When RbNpVO6 (C2) is calculated with r2SCAN+U, the V quadrupolar coupling constant C_Q (absolute value) is 7.39 MHz and the highest V NQR frequency is 1.55 MHz.